Computed values

According to RPBE//r2SCAN+rVV10, a neutral N atom on Si's site in (110) face of silicon capped with hydrogen atoms (slab model with a 1.25 nm² lateral cell) (remark: r2SCAN+rVV10 missed its lab check) has a segregation energy from the sixth atomic layer to the top atomic layer, with that site's H gone to the gas as ½ H2 (negative if favourable) of -1.97 eV.
At the HSE06 on r2SCAN+rVV10 geometries level, N on the O sublattice at the 180° domain boundary on (010) in polar orthorhombic HfO2 (Pca2_1, No. 29) (with the tetragonal pattern kept and the polar layers in register, at -1% biaxial strain across the polar axis, charge -1, defect at (0.25, 0.25, 0.25) of the non-polar parent's cell, 4-fold O site, one defect per 53 Å² of wall, wall moving with oxygen staying in its cation tetrahedron) (remark: not checked against measurements) shows an activation energy for motion of an equal area of pristine domain wall of 0.193 eV.
At the ωB97M-V//ωB97X-D3(BJ) level, gaseous SOCl2 (name: thionyl chloride) (remark: not checked against measurements) shows a first vertical ionization energy of 11.09 eV, an adiabatic ionization energy (AIE) of 10.72 eV, a vertical electron affinity (VEA) of 0.45 eV and a vertical detachment energy of the anion of 4.55 eV.
At the r2SCAN+rVV10//rev-vdW-DF2 level, the reaction Ru(tmm)* → Ru* + tmm* on Ru(0001) (tmm: trimethylenemethane) (remark: the same calculation in rev-vdW-DF2 missed its lab check) shows an activation energy from the adsorbed reactant of 0.60 eV.
According to r2SCAN-D4//ωB97X-D3(BJ), gaseous Ir(acac) (name: (acetylacetonato)iridium) (remark: not checked against measurements; a ground state's spin is unsure) has an EA_ad of 0.74 eV.
At the HSE06 on r2SCAN geometries level, an O atom (bonded to 3 In; 2.72 Å from the defect) at an O vacancy holding two H (charge +2; as one H on metal and a hydroxyl; the missing O was bonded to 4 In; nearest metals In at 2.0 Å, In at 2.1 Å, In at 2.7 Å, In at 2.8 Å and In at 3.8 Å) in amorphous In2O3 (a-In2O3) (remark: such values missed their lab check; a learned potential made the glass) shows a ¹⁷O quadrupolar coupling constant C_Q of 5.67 MHz.
According to B3LYP-D4/C-PCM, the second transition state in the aqueous cleavage of the Hf-O bond of Hf(OH)3-OHf(OH)3 (a cluster model of HfO2) by F⁻ (1 further explicit water, etchant at 1 mol/L, a path on which the metal first binds the new group; at this point: H transfer) has a distance between the central Hf and the leaving O of 2.061 Å and an imag. freq. (abs. value) of 1294 cm⁻¹.
At the B3LYP-D4/C-PCM level, the aqueous reaction of water with the GaP model cluster Ga(OH)2(H2O)-PH2 that breaks the Ga–P bond (neat H₂O, hydrolytic route, 6 added explicit H₂O) (remark: this method missed its lab check; the metal has fewer neighbors than in many solids, so may react far more easily than its film; the metal may hold too few waters; ωB97M-V's barriers on metals are below measured ones) shows a Gibbs free energy rise ΔG (25 °C, between the two barrier-defining points of ωB97M-V) of 56.9 kJ mol⁻¹.
According to r2SCAN on PBEsol geometries, randomly distributed C interstitials in Co (P63/mmc) (c = 6.2/100 per lattice site, FM starting guess) (remark: this functional tends to overestimate metals' moments) has a density of states at the Fermi level of 0.76 states/(eV atom).
According to r2SCAN, a Ga atom (bonded to 4 O; to 5 O without the defect; 2.12 Å from the defect) at an O vacancy (charge +2; the missing O was bonded to 1 Ga and 3 Zn; nearest metals Ga at 2.1 Å, Zn at 2.2 Å, Zn at 2.2 Å, Zn at 2.2 Å and Ga at 3.0 Å) in amorphous Ga-Zn oxide (Ga:Zn = 1:1) (remark: such values missed their lab check; a learned potential made the glass; includes a lasting rearrangement of the glass) has a ⁷¹Ga quadrupole coupling C_Q (eQV_zz/h) of -24.5 MHz and an electric-field-gradient (EFG) asymmetry η of 0.56.
At the optB88-vdW//r2SCAN+rVV10 level, the reaction HfCp(OMe)3 → Hf(C5H5)(OMe)2* + OMe* (HfCp(OMe)3 = (cyclopentadienyl)trimethoxohafnium) on Cu (111), bare (0.88 nm² of surface per supercell) (remark: r2SCAN+rVV10 missed its lab check on barriers; crowded by its periodic images) shows an activation energy from the adsorbed state of 0.69 eV and an apparent activation energy relative to the separated reactants of -0.36 eV.
According to LDA, the polar Pca2₁ phase of Hf0.5Zr0.5O2 with 6.25 cat.% C (mechanically free, single Hf15Zr15C2O64 SQS, monodomain, long axis as 1, polarization as 3, sign of P taken from the fluorite reference) (remark: not checked against measurements) has a C11 of 374 GPa, a C22 of 368 GPa, a C33 of 379 GPa, a C23 of 132 GPa, a C13 of 129 GPa and a C12 of 146 GPa.
At the PBEsol on HSE06 geometries level, the model's 2 Si atoms bonded to three Si and one O in the Si in a stack of HfSiO4/Si(001) (remark: atoms' shifts narrowly missed their lab check; one small model of the interface; the frozen core made Si's shifts 12% too large in test molecules) shows a mean initial-state Si 2p BE shift vs. the mean line inside the Si of 0.54 eV, a min ΔE_B(Si 2p, initial state) relative to the Si interior mean of 0.47 eV and a maximum initial-state Si 2p core-level shift relative to the mean line inside the Si of 0.61 eV.
At the r2SCAN+rVV10//rev-vdW-DF2 level, the reaction Mo(CH3NCH2)(N(CH3)2)3* → Mo(N(CH3)2)3* + CH3NCH2* on Mo(321) (remark: the same calculation in rev-vdW-DF2 missed its lab check) shows an activation energy from the adsorbed reactant of 0.36 eV.
According to r2SCAN, an O atom (bonded to 1 Ga and 2 Zn; 2.81 Å from the defect) at an O vacancy holding one H (charge +1; as H on metal; the missing O was bonded to 2 Ga and 2 Zn; nearest metals Ga at 1.9 Å, Zn at 2.1 Å, Zn at 2.5 Å, Ga at 3.0 Å and Zn at 3.1 Å) in amorphous In-Ga-Zn-O (In:Ga:Zn = 1:3:6) (remark: such values missed their lab check; a learned potential made the glass) has a ¹⁷O quadrupolar coupling constant C_Q of 4.95 MHz and an electric-field-gradient (EFG) asymmetry η of 0.48.
According to r2SCAN, near-interfacial V_O defect with one N atom added, a-Al2O3 on a-InGaZn4O7 (6.4 Å from interface 1 on the amorphous InGaZn4O7 side) (remark: one site in one model; not checked against measurements) has a N binding energy at fixed charge state q = 0 (free-atom reference, positive = bound) of 3.63 eV and a nitrogen binding energy (positive when bound, relative to the free atom) for E_F at the bottom of the conduction band of amorphous InGaZn4O7 of 4.69 eV.
According to TASK on r2SCAN geometries, InGaZnO4:Sn (R3m, 25% substitution on the Ga site, [Sn] = 3.1×10²¹ cm⁻³) (host crystal with unmixed Ga and Zn layers at its undoped r2SCAN lattice constants, regularly spaced neutral dopants, without spin-orbit effects) (remark: not checked against measurements) has a Fermi level referenced to the CBM in the charged, jellium-compensated undoped cell with as many conduction electrons of 1.933 eV.
At the RPBE//r2SCAN+rVV10 level, the reaction N(g) → N(surface) on N-covered RuAl(110) at a coverage of 1.0 N atoms/nm², starting from the clean surface (periodic surface cell, 1.00 nm² in area) (remark: r2SCAN+rVV10 missed its lab check; r2SCAN+rVV10's magnetism here may be an artefact) shows a mean energy of reaction for building up this coverage from zero of -5.47 eV.
According to HSE06, interstitial O in a stack of orthorhombic Hf0.5Zr0.5O2 between TiN(111) electrodes with 5.6 more O per nm² (located in the electrode at a distance of 2.6 Å from interface #1, areal concentration 6.3×10¹³ cm⁻²) (remark: one site in one model; run without spin; not checked against measurements) has an E_form (E_F = electrode Fermi level, μ referenced to molecular O2) of 1.08 eV.
At the a mean-field microkinetic model on optB88-vdW//rev-vdW-DF2 (worse than guessing on published processes) level, the thermal ALD process for NiSi2 with NiCl2 as the first precursor and SiH3Cl as the second reactant on Si-terminated NiSi2(111) (doses: 10 Pa for 2 s then 100 Pa for 10 s, with 5 s purges) (remark: this model missed its lab check; growth from the precursor alone may be false; some by-products' volatility is assumed; saturation is unsure, as dense layers rebuild the surface; self-limited growth; the amount may depend on the film's assumed reach) shows a net Ni growth per cycle at 300 °C of 20 atoms/nm² and a net Si growth per cycle at 300 °C of 40 atoms/nm².
According to optB88-vdW//rev-vdW-DF2, (CH3)2NNH2(ads) → N(CH3)2(ads) + NH2(ads) on mixed-terminated (Hf/N) HfN(100) (remark: not checked against measurements; the program warned about an electronic state) has a reaction energy at infinite separation of the adsorbed species of -2.67 eV.
At the unimolecular rate theory on CCSD(T)//PBE0-D3(BJ) level, gaseous CH3N(CH3)CHCHN(CH3)CH3 (10 Pa in 100 Pa N2) (remark: the same calculation in ωB97M-V missed its lab check on main-group rates; faster routes may be missing) shows a lg(k_upper / s⁻¹) at 100 °C, one-step unimolecular decomposition, sum over channels of -14.4, a lg(k_upper / s⁻¹) at 200 °C, one-step unimolecular decomposition, sum over channels of -7.1, a lg(k_upper / s⁻¹) at 300 °C, one-step unimolecular decomposition, sum over channels of -2.4, a lg(k_upper / s⁻¹) at 400 °C, one-step unimolecular decomposition, sum over channels of 0.9 and a T at which k_uni,max = 0.01 s⁻¹ (upper bound, all one-step unimolecular decomposition channels) of 310 °C.
According to PBEsol, a tantalum substitutional on indium in AsIn (net charge +2 e) (remark: from a small supercell, whose images affect the defect strongly; the host's gap nearly or wholly closes in this functional) has a radial force constant k_r between Ta and each of its 4 nearest As neighbours of 8.9 eV/Å².
At the PBE0-D3(BJ)//ωB97X-D3(BJ) level, the gas-phase ion-pair formation e⁻ + OH → O⁻ + H⁺ + e⁻ (remark: not checked against measurements) shows a thermochemical threshold at 0 K of 16.58 eV.